{"formula": "InAlNSb", "sg": "R3m", "case": "(11-20) surface, 7.7 Å film", "xc": "DFT (LDA)", "electron affinity χ [eV]": 4.67}
{"formula": "VPBr", "sg": "P63mc, no. 186", "case": "two-dimensional crystal, 4-layer", "xc": "PBE+D3(BJ)", "net spin moment [μ_B/atom]": 0.14}
{"formula": "fcc Co", "measured": "a = 3.545 Å (α, fcc, above 422 C), density 8.8 g/cm³ (fcc, 298 K)", "xc": "DFT-PBEsol", "lattice parameter a [Å]": 3.462, "D_calc [g/cm^3]": 9.437, "average nearest-neighbor distance [Å]": 2.448, "mean Co–neighbor distance (12 nearest neighbors) [Å]": 2.448}
{"formula": "Zn4TeSe3", "sg": "P-43m", "xc": "rev-vdW-DF2", "remark": "doubtful: it includes the strain energy of another functional's geometry", "mixing enthalpy with respect to F-43m ZnTe and F-43m ZnSe [meV atom⁻¹]": 18.83}
{"formula": "C2As2Te", "sg": "P-3m1", "case": "sheet, 1 layer", "xc": "DFT (LDA)", "calculated E_gap [eV]": 0.00}
{"formula": "CsCl-type CsBr", "xc": "DFT-r2SCAN", "electron effective mass m* [m_e]": 0.32}
{"formula": "zinc blende CdO", "case": "(1 1 0) face, t_film = 5.4 Å", "xc": "DFT-r2SCAN", "electron affinity χ [eV]": 4.63}
{"formula": "ordered LiTa0.5Nb0.5O3", "sg": "R3, no. 146", "case": "magnesium replacing lithium (Mg_{Li}) (site 2 of 2), site fraction 1/8", "xc": "DFT-PBE", "remark": "doubtful: it includes the strain energy of another functional's geometry", "substitution energy E_sub [eV]": 0.19}
{"formula": "ordered CdS0.6Se0.4", "sg": "R3m, no. 160", "case": "(11-20) face, t_film = 6.3 Å", "xc": "DFT-PBEsol", "ionization energy [eV]": 5.76}
{"formula": "PbSe", "sg": "Cmcm", "case": "sheet, 2 layers", "xc": "rev-vdW-DF2", "cleavage energy E_cl [J/m²]": 0.45}
{"formula": "NbSiC2", "sg": "P63mc", "case": "(10-10) surface, 8.2 Å film", "xc": "DFT-r2SCAN", "density of electronic states g(E) within roughly 0.2 eV on either side of the Fermi level [states/eV per atom]": 0.216}
{"formula": "Rb2LiAu3", "sg": "P-3m1, no. 164", "xc": "DFT-PBE", "cell volume per atom [Å³/atom]": 33.7}
{"formula": "ordered WSe1.5Te0.5", "sg": "P21/m, no. 11", "case": "two-dimensional crystal, 1-layer", "xc": "optB86b-vdW", "remark": "doubtful", "ionization energy [eV]": 5.34}
{"formula": "LaH2F", "sg": "P6/mmm, no. 191", "case": "oxygen replacing hydrogen (O_{H}), 4.17% O substitution", "xc": "PBE+D3", "remark": "doubtful", "M_tot per cell [Bohr magnetons]": 0.000, "highest spin moment of any atom [Bohr magnetons]": 0.000}
{"formula": "1T-SnS2", "case": "two-dimensional crystal, 2-layer", "measured": "SnS2 (P-3m1): ionisation energy 6.44 eV (single crystal, 300 K, slight surface contamination, possible band bending, XPS)", "xc": "DFT (LDA)", "ionization energy [eV]": 6.92}
{"formula": "ordered Ge0.5Si0.5O2", "sg": "P21/c, no. 14", "xc": "DFT-PBEsol", "closest atom–atom distance [Å]": 1.756}
{"formula": "ordered Zn2Sn0.5Si0.5O4", "sg": "I-4, no. 82", "xc": "DFT-PBEsol", "lattice parameter a [Å]": 7.149, "unit-cell parameter c [Å]": 6.743}
{"formula": "ordered ScIn0.5Al0.5O3", "sg": "R3, no. 146", "case": "neutral oxygen interstitial (O_{i}), 40-atom host supercell, chemical potentials taken from the elemental phases", "xc": "MACE-MPA-0 (machine-learned potential)", "E_form [eV]": 1.55}
{"formula": "AlRe3", "sg": "Fm-3m, no. 225", "xc": "DFT (LDA)", "cell volume per atom [Å³/atom]": 14.2}
{"formula": "CsAuO", "sg": "Cmcm, no. 63", "case": "(1 0 0) face, t_film = 8.7 Å", "xc": "DFT-PBE", "electron affinity χ [eV]": 1.89}
{"formula": "RbHg2", "sg": "Imma, no. 74", "case": "(1 0 0) face, t_film = 5.3 Å", "xc": "DFT-PBE", "specific surface energy [J/m²]": 0.43}
{"formula": "WSSe", "sg": "R3m, no. 160", "case": "two-dimensional crystal, 1-layer", "xc": "DFT (LDA)", "remark": "doubtful", "electron affinity χ [eV]": 4.19}
{"formula": "monoclinic NaOH", "sg": "P21/m, no. 11", "case": "(0 1 0) face, t_film = 5.1 Å", "xc": "DFT-r2SCAN", "calculated E_gap [eV]": 3.09}
{"formula": "CsMgF3", "sg": "Pm-3m, no. 221", "xc": "vdW-DF-C09", "cell volume per atom [Å³/atom]": 14.8}
{"formula": "Ta3Co8Al", "sg": "C2/m, no. 12", "xc": "DFT-PBE", "cell volume per atom [Å³/atom]": 12.3}
{"formula": "ZrMoN2", "sg": "P-6m2, no. 187", "case": "(11-20) face, t_film = 6.0 Å", "xc": "DFT (LDA)", "density of electronic states g(E) within roughly 0.2 eV on either side of the Fermi level [states/eV per atom]": 0.887}
{"formula": "Ni3Fe4Pd2Co3", "sg": "P321, no. 150", "xc": "DFT-PBE", "net spin moment [μ_B/atom]": 1.55}
{"formula": "TiPdSi2", "sg": "P21/m, no. 11", "xc": "DFT-PBE", "lattice parameter a [Å]": 4.910, "lattice parameter b [Å]": 3.539, "unit-cell parameter c [Å]": 6.998, "D_calc [g/cm^3]": 5.760, "average nearest-neighbor distance [Å]": 2.438, "lattice angle β of the conventional cell [°]": 93.70}
{"formula": "CoAg", "sg": "P63/mmc", "case": "(10-10) surface, 9.2 Å film", "xc": "DFT-PBEsol", "work function Φ [eV]": 4.78}
{"formula": "Hf3TiS8", "sg": "P-3m1", "case": "sheet, 2 layers", "xc": "PBE+D3(BJ)", "electron affinity χ [eV]": 5.55}
{"formula": "ordered Ga0.5Al1.5BN3", "sg": "Cm, no. 8", "xc": "DFT-PBE", "harmonic average of the effective mass of holes over crystal directions [m_e]": 0.762, "G_VRH [GPa]": 126.8, "aggregate Young's modulus Y (VRH) [GPa]": 320.0, "Poisson's ratio ν_H in the Hill approximation": 0.261, "Vickers hardness predicted by an empirical model [GPa]": 19.15, "isotropic aggregate V_P [km/s]": 10.06}
{"formula": "RuCuAl4", "sg": "I422, no. 97", "xc": "DFT-PBE", "cell volume per atom [Å³/atom]": 15.5}